DFT results

According to LAK on r2SCAN geometries, an H atom (neighbours Ga at 1.64 Å (which has 3 O), Ga at 1.79 Å (4 O); nearest O at 2.49 and 2.70 Å) at an O vacancy holding one H (charge +1; as H on metal; the missing O was bonded to 1 In and 2 Ga; nearest metals Ga at 1.7 Å, Ga at 1.8 Å, In at 2.6 Å, Ga at 3.3 Å and In at 3.7 Å) in a-InGaO (In:Ga = 1:5) (remark: such values missed their lab check, which had only other elements; a learned potential made the glass) has a ²H quadrupolar coupling constant (C_Q) of 0.103 MHz and an electric-field-gradient (EFG) asymmetry η of 0.03.
According to HSE06 on r2SCAN+rVV10 geometries, a parallel bilayer of GaSe-type InTe in AbbA BccB stacking (atomic planes listed from the bottom, A/B/C for anions and a/b/c for cations) (remark: not checked against measurements) has a computed band gap of 1.73 eV.
At the HSE06 on r2SCAN geometries level, an O atom (neighbours Ga at 1.84 Å (which has 4 O), Ga at 1.89 Å (4 O), In at 2.35 Å (6 O), In at 2.54 Å (3 O); 3.66 Å from the defect) at an O vacancy holding one H (charge -1; as H on metal; the missing O was bonded to 1 In and 3 Ga; nearest metals Ga at 1.7 Å, Ga at 1.9 Å, Ga at 2.2 Å, In at 2.5 Å and Ga at 3.4 Å) in a-InGaO (In:Ga = 1:2) (remark: such values missed their lab check; a learned potential made the glass; it may ionize in a larger cell; metals trap two of the electrons, and in HSE06 such forms are almost never as stable as charge +1) shows a ¹⁷O quadrupole coupling constant (C_Q) of -4.88 MHz and an electric-field-gradient (EFG) asymmetry η of 0.53.
At the HSE06 level, a Pd-on-Ti substitution in anatase titanium dioxide (I41/amd) (remark: less sure for a partly filled d or f shell; the host's gap is unsure) shows a donor level (1+/0) above Ev of 0.78 eV, a donor level (1+/0) below Ec of 2.89 eV, an acceptor level (0/1-) above Ev of 2.44 eV, an acceptor level (0/1-) below Ec of 1.23 eV, a double acceptor level (1-/2-) above Ev of 3.08 eV and a double acceptor level (1-/2-) below Ec of 0.60 eV.
According to r²SCAN, vacancy-mediated Re diffusion in ruthenium aluminide (RuAl) (Pm-3m) (Al-substitutional, in a pair with V_Al, rich limits at Δμi = 0 or zero vacancy formation energy, whichever is reached first, without other compounds) (remark: this method missed its lab check; the vacancy wasn't relaxed in its final electronic state; diffusion in real samples may be far faster) has an activation energy for diffusion including vacancy formation in the ruthenium-rich limit of 7.14 eV and an activation energy for diffusion including vacancy formation in the aluminum-rich limit of 8.56 eV.
According to r2SCAN+rVV10, originally adsorbate-free amorphous Al2O3 following oxygen-to-bromine exchange (0.9 O removed per nm², 2 Br added per O removed) (1.11 nm² surface cell) (remark: a rebuilt layer, which a real surface needn't reach; one patch of a glass that a learned potential made) has a Bader charge state (average net charge) of newly added Br attached to 1 Al of -0.82 e and an average Br–Al bond length of added Br bonded to 1 Al of 2.250 angstrom.
According to r²SCAN, P on Si's site in ZrSiO4 (I41/amd) (net spin 1 μB at charge -2 and 0 μB at charge -3, in a metastable form at charge -2) (remark: it has rearranged away from the named sites; one charge is never the lowest (negative U); such energies were too low in their lab check) has a vertical optical transition energy for electron ionization at q = -3 of 2.38 eV and a vertical photoluminescence energy for hole capture at charge -3 of 2.86 eV.
According to ωB97X-D3(BJ), the reactant complex of the gas-phase abstraction Co(Me-amd)2 + H → Co(CH3NC(CH3)NCH2)(Me-amd) + H2 (triplet; Me-amd: N,N'-dimethylacetamidinate) has a r(C–H) of the scissile bond of 1.10 angstrom, a Mayer bond order of the C–H bond broken in the reaction of 0.96, a H–H distance (bond formed in the reaction) of 3.01 angstrom and a Mayer bond index for the H-H bond formed by the reaction of 0.00.
At the DD-r2SCAN + one-dimensional multiphonon theory with HSE06 coupling level, Au on Ga's site in CuAu-I ordered InGaAs2 (P-4m2) (net spin 0 μB at charge 0 and 1 μB at charge -1) (remark: the spin is unsure; from an extrapolated curve; other routes probably dominate; depends on where the coupling is taken; such values missed their lab check badly, and real capture can be far faster) shows a σp(T = 300 K) for direct multiphonon capture of a hole at a defect of charge -1 of 1.6e-20 cm².
At the HSE06 ΔSCF on r2SCAN geometries level, the nearest metal to an H on metal at an O vacancy holding one H (charge +1) in amorphous In-Ga-Zn oxide (In:Ga:Zn = 10:1:1) (remark: not checked against measurements; a learned potential made the glass) shows a 1-sigma scatter of the In 3d core-electron binding energy shift (ΔCEBE) across 15 sites where the atom concerned is indium of 0.18 eV.
According to LAK on r2SCAN geometries, an In atom (neighbours O at 2.05, 2.12, 2.14, 2.28 and 2.36 Å; H at 1.99 Å; nearest metal Zn at 2.94 Å; 1.99 Å from the defect) at an O vacancy holding one H (charge 0; as H on metal; the missing O was bonded to 3 In and 1 Zn; nearest metals Zn at 1.8 Å, In at 2.2 Å, In at 2.4 Å, In at 2.4 Å and Ga at 3.7 Å) in amorphous InGaZnO4 (remark: a learned potential made the glass; it may ionize in a larger cell; this form is never the stable one in HSE06) has a s contribution to the local spin moment in the PAW sphere of 0.020 electrons, a np↑ − np↓ within the atomic PAW sphere of 0.020 electrons and a spin-up minus spin-down d occupation in the atom's PAW sphere of 0.005 electrons.
At the TASK level, the nitrogen-vacancy–fluorine complex near the interface of Si3N4-capped polar GaN (3.9 Å deep in GaN, interface 1, Ga-face (0001) GaN/Si3N4) (remark: one site in one model; shallow levels aren't counted) shows a charge state with minimum formation energy at the GaN VBM of 2 e and a lowest-energy charge state with the Fermi level at the GaN CBM of 0.00 e.
At the r²SCAN level, H diffusion along the (20-21)[1-210] symmetric tilt grain boundary in hcp Ru (remark: this method missed its lab check) shows a solute segregation energy from the preferred site in bulk ruthenium (negative for binding) of -0.25 eV.
According to PBEsol, the band of the symmetric Ru-C stretch of C bonded to O and Ru (one mode per cell) at the reacting site after the step Ru(chd)(CO)3 → Ru(chd)(CO)2* + CO (chd = 1,3-cyclohexadiene) on β-Si3N4(0001) functionalized with NH2 at 6.0/nm² and NH at 6.0/nm² (cell area 1.5 nm²) (remark: not checked against measurements; the product may have lower forms; less sure, as it couples to atoms that were held) has an IR intensity per cell from the dynamic dipole normal to the surface of 0.0 km/mol.
According to transition-state theory with Eckart tunneling on ωB97M-V//ωB97X-D3(BJ), the vapor-phase protolysis InCp + N2H4 → In(NH2NH) + C5H6 (remark: this method missed its lab check on rates) has a base-10 logarithm of the high-pressure-limit probability of reaction per collision at 100 °C of -19.6, a base-10 logarithm of the high-pressure-limit probability of reaction per collision at 200 °C of -16.4, a base-10 logarithm of the high-pressure-limit probability of reaction per collision at 300 °C of -14.2 and a base-10 logarithm of the high-pressure-limit probability of reaction per collision at 400 °C of -12.7.
At the PBEsol on r2SCAN geometries level, dissolved Ti in RhSi (Pnma) (rich limits set by the pure elements or spontaneous vacancies, ignoring other compounds) (remark: not checked against measurements) shows an equilibrium Ea for interstitial diffusion from the ground-state site, Rh-rich of 3.76 eV and an equilibrium Ea for interstitial diffusion from the ground-state site, Si-rich of 3.92 eV.
According to optB88-vdW on rev-vdW-DF2 geometries, an ordered monolayer of the thiol C4H10S (R-SH → RS* + ½ H2, R = butyl) on bare β-Mo2N(001) (remark: this kind of calculation missed its lab check; r2SCAN+rVV10's magnetism here may be an artefact) has a surface coverage giving the lowest energy per molecule, out of 3.69 and 5.54 of 3.69 molecules/nm².
At the r2SCAN+rVV10 level, one triplet O2 molecule in amorphous Ta2O5 network (at the bottleneck of one simulation cell, centered 2.19 Å from the nearest atom of the unperturbed glass, shortest guest–host contact O···O 2.29 Å) (remark: a learned potential made the glass; bonds of the glass change; the search can miss sites where the gas takes an electron or reacts; the gas only turns or shifts at the saddle; the top is approximate, as no saddle converged) shows a jump length across the barrier of 0.4 angstrom, a max net atomic shift over the hop (glass atoms only) of 2.4 angstrom, a hopping barrier for that one jump from its shallower minimum, using coarser settings of 0.49 eV and a migration energy Em for that individual jump from its deeper side, computed with coarser settings of 1.30 eV.
According to harmonic transition-state theory on optB88-vdW//rev-vdW-DF2, the reaction Rh(C2H4)2(Cp)* → Rh(C2H4)(Cp)* + C2H4* on Rh(111) (remark: the same calculation in rev-vdW-DF2 missed its lab check on barriers; an adsorbate's ring lies on the surface, and has nearly left its metal; a lower path, on which other bonds change too, may exist) has a 300 °C reverse rate constant per site at unit coverages, log10(k/s⁻¹) of -13.7.
At the r²SCAN level, a Ga atom (bonded to 5 O at 1.87 to 1.99 Å) in amorphous Ga2O3 (defect-free, quenched sample 5) (remark: such values missed their lab check; a learned potential made the glass) shows a ⁷¹Ga quadrupole coupling constant (C_Q) of -7.8 MHz and an electric-field-gradient (EFG) asymmetry η of 0.24.
According to RPBE//rev-vdW-DF2, the reaction Ir(hfac)(CO)2* → Ir(CO)2* + hfac* on Ir(211) precovered with 7.7 CO per nm² (1.82 nm² cell, hfac: hexafluoroacetylacetonate) (remark: it may split as it lands; only an estimate, as no saddle converged; the reactant is unbound in this method, so this means little) has a forward activation barrier from the adsorbed reactant of 0.56 eV.
According to r2SCAN+rVV10, the band of the antisymmetric C-H stretch of CH3 bonded to Si (2 modes per cell) at the reacting site before the step F* + SiMe3* → SiMe3F (earlier: SiMe3F dissociates at its bond to F) on bare Mo(110) surface (cell area 1.1 nm²) (remark: not checked against measurements) has an IR intensity per cell from the dynamic dipole normal to the surface of 3.7 km/mol.
According to RPBE ΔSCF on r2SCAN+rVV10 geometries, a surface Cu atom (bonded to 8 Cu, and to Cl and W of the adsorbate; 0.1 Å above the adsorbate-free surface's top heavy atom; one of 2 alike) beside the adsorbed product of the step WCl5 → WCl4* + Cl* on pristine Cu(100) (surface concentration Γ = 0.99 nm⁻²) (remark: its lab check passed, but had no case like this; may be in another magnetic state; the product may have lower forms) has a Cu 2p3/2 binding energy (referenced to the Fermi level, calibrated to one measured line) of 932.33 eV and a ΔEB(Cu 2p3/2) relative to the substrate line of -0.48 eV.
According to LAK on r2SCAN geometries, an H atom (neighbours In at 1.81 Å (which has 5 O); nearest O at 2.69 and 2.72 Å) at an O vacancy with one H 2.1 Å away (charge -1; as H on metal; the missing O was bonded to 3 In; the metals nearest to the vacant site are In at 1.8 Å, In at 2.1 Å, In at 2.5 Å, In at 3.7 Å and In at 3.7 Å) in amorphous In-Ga-Zn oxide (In:Ga:Zn = 3:1:2) (remark: such values missed their lab check, which had only other elements; a learned potential made the glass; the structure isn't a minimum in HSE06; it may ionize in a larger cell; metals trap two of the electrons, and in HSE06 such forms are almost never as stable as charge +1) has a ²H quadrupolar coupling constant (C_Q) of 0.045 MHz and an electric-field-gradient (EFG) asymmetry η of 0.24.